Calculated properties

formula	system	theory	remark	initial-state part of the Ti 2p3/2 shift (relative to Ti bonded to 4 O in gaseous Ti(OiPr)4) [eV]
β-Si3N4(0001) with 6.0 NH2 and 6.0 NH per nm²	Ti atom (bonded to 4 O, and to N of the surface) of intact adsorbed Ti(OiPr)4, coverage 0.67 per nm²	r2SCAN ΔSCF on r2SCAN+rVV10 geometries	not checked against measurements; less sure for a transition metal in a compound	-0.14